Task: estimate the r2SCAN+rVV10 result for the reaction Si-F + HCl → Si-Cl + HF of one molecule with one Si-F bond in FSG dielectric (SiOF) with [F] = 7 at.% (Si36F8O68) (at one 1.58 Å bond picked as typical, with the attacked Si bonded to F at 1.58, O at 1.60, O at 1.60 and O at 1.63 Å, and the leaving F to 1 Si, with the molecule beside it, before it reacts) (remark: the glass is a bond-switching model).
Answer: distance from the attacked Si to the leaving F 1.59 Å, distance from the attacked Si to the molecule's Cl 4.12 Å, distance from the molecule's Cl to the transferred H 1.29 Å and distance from the leaving F to the transferred H 1.77 Å